Crystal, Method, Remark, Result
a-HfO2-TiO2-Lu2O3 (molar ratio 53.4:33:13.6), r²SCAN with HSE06's shift, a learned potential made the glass, calculated E_Tauc 4.41 eV; real part of the refractive index at 633 nm 2.156
a-Se48Si28Ge15Sb9, r²SCAN with HSE06's shift, "a learned potential made the glass; this method failed a lab check: Tauc gap, between like materials", calculated E_Tauc 1.39 eV
a-Al2O3-Sc2O3 (molar ratio 61:39), r²SCAN with HSE06's shift, a learned potential made the glass, calculated E_Tauc 5.72 eV; real part of the refractive index at 633 nm 1.844
amorphous Hf58Ti21Si11Y10 oxide, r²SCAN with HSE06's shift, a learned potential made the glass, calculated E_Tauc 4.48 eV; real part of the refractive index at 633 nm 2.077
a-HfO2-TiO2 (molar ratio 95:5), r²SCAN with HSE06's shift, a learned potential made the glass, calculated E_Tauc 4.65 eV; real part of the refractive index at 633 nm 2.105
a-La2O3-TiO2-Y2O3 (molar ratio 42.5:50.7:6.7), r²SCAN with HSE06's shift, a learned potential made the glass, calculated E_Tauc 4.66 eV; real part of the refractive index at 633 nm 2.121
amorphous Al80Ge20 oxide, r²SCAN with HSE06's shift, a learned potential made the glass, calculated E_Tauc 4.64 eV; real part of the refractive index at 633 nm 1.709
a-HfO2-La2O3-SiO2-BaO (molar ratio 67.4:16.3:9.3:7), r²SCAN with HSE06's shift, a learned potential made the glass, calculated E_Tauc 5.56 eV; real part of the refractive index at 633 nm 1.997
a-ZrO2-La2O3 (molar ratio 78.8:21.2), r²SCAN with HSE06's shift, a learned potential made the glass, calculated E_Tauc 5.18 eV; real part of the refractive index at 633 nm 2.138
a-SiO2-GeO2-Al2O3 (molar ratio 55.9:32.4:11.7), r²SCAN with HSE06's shift, a learned potential made the glass, calculated E_Tauc 5.47 eV; real part of the refractive index at 633 nm 1.532
a-TiO2-La2O3-Nb2O5 (molar ratio 76.5:17.3:6.2), r²SCAN with HSE06's shift, a learned potential made the glass, calculated E_Tauc 4.33 eV; real part of the refractive index at 633 nm 2.218
amorphous Ge40Sb23Te37, r²SCAN with HSE06's shift, "a learned potential made the glass; this method failed a lab check: Tauc gap, between like materials", calculated E_Tauc 0.336 eV
amorphous Hf54Si24Ti11Zr11 oxide, r²SCAN with HSE06's shift, a learned potential made the glass, calculated E_Tauc 4.45 eV; real part of the refractive index at 633 nm 1.995
a-Ta2O5-Nb2O5 (molar ratio 76:24), r²SCAN with HSE06's shift, a learned potential made the glass, calculated E_Tauc 4.30 eV; real part of the refractive index at 633 nm 2.126
a-Ta2O5-Al2O3 (molar ratio 95:5), r²SCAN with HSE06's shift, a learned potential made the glass, calculated E_Tauc 4.69 eV; real part of the refractive index at 633 nm 2.097
a-Si0.7B0.16Mg0.14O0.41N0.91, r²SCAN with HSE06's shift, a learned potential made the glass, calculated E_Tauc 4.42 eV; real part of the refractive index at 633 nm 1.889
amorphous Ti62Zr38 oxide, r²SCAN with HSE06's shift, a learned potential made the glass, calculated E_Tauc 4.16 eV; real part of the refractive index at 633 nm 2.344
a-HfO2-SiO2-Al2O3-TiO2 (molar ratio 66.7:24:4.2:5.2), r²SCAN with HSE06's shift, a learned potential made the glass, calculated E_Tauc 4.93 eV; real part of the refractive index at 633 nm 1.933
a-HfO2-SiO2-SrO-ZrO2 (molar ratio 52:27:11:10), r²SCAN with HSE06's shift, a learned potential made the glass, calculated E_Tauc 5.75 eV; real part of the refractive index at 633 nm 1.885
a-Se74Sn14S12, r²SCAN with HSE06's shift, "a learned potential made the glass; this method failed a lab check: Tauc gap, between like materials", calculated E_Tauc 1.52 eV
a-Al2O3-MgO-Ta2O5 (molar ratio 70.2:24.6:5.3), r²SCAN with HSE06's shift, a learned potential made the glass, calculated E_Tauc 5.28 eV; real part of the refractive index at 633 nm 1.714
a-HfO2-Al2O3-TiO2 (molar ratio 65.9:15.6:18.5), r²SCAN with HSE06's shift, a learned potential made the glass, calculated E_Tauc 4.33 eV; real part of the refractive index at 633 nm 2.062
amorphous Ge38Sb19S43, r²SCAN with HSE06's shift, "a learned potential made the glass; this method failed a lab check: Tauc gap, between like materials", calculated E_Tauc 0.575 eV
a-Al2O3-TiO2-SrO (molar ratio 48.1:28.1:23.7), r²SCAN with HSE06's shift, a learned potential made the glass, calculated E_Tauc 4.71 eV; real part of the refractive index at 633 nm 1.795